Computed values

MgHgB4C4 (space group P2/m, No. 10) | PBE | mean bond length between the Hg site and its 14 nearest neighbours: 3.456 Å